DFT results

Crystal  Symmetry  System  Theory  Result
MoWSe4  -  two-dimensional structure  GGA-PBEsol  unit-cell parameter a 3.270 angstrom; b 5.664 angstrom; mean distance to the closest neighbouring atom 2.518 angstrom; thickness between the outermost atoms 3.335 angstrom
RhCo3  Pmm2  -3% uniaxial strain along [001]  GGA-PBE  unit-cell parameter a 2.631 angstrom; b 4.146 angstrom; length of lattice vector c 4.296 angstrom; density 9.913 g/cm3; mean distance to the closest neighbouring atom 2.488 angstrom; minimum first-shell distance around Co 2.460 angstrom